| Compound | Space group | System | Functional | Remark | Result |
|---|---|---|---|---|---|
| Ca5Ge3 | I4/mcm | Sb substituting for Ge (8-fold site), 1 in 12 | hybrid DFT (HSE06) | - | DOS within ~0.4 eV of EF 0.172 states/eV per atom |
| LaAu4 | I4/mmm | (001) surface, 9.7 Å film | HISS | - | DOS within ~0.2 eV of EF 0.288 states/eV per atom |
| As4In5P | I4/mmm | (100) surface plane, 7.9 Å thick film | optPBE-vdW | - | workfunction 4.93 eV |
| Hf5Si3 | P6_3/mcm | Bi dopant on a Si site (BiSi), substituted fraction x = 1/12 | mBEEF | doubtful: it includes the strain energy of another functional's geometry | energy of substitution 1.89 eV |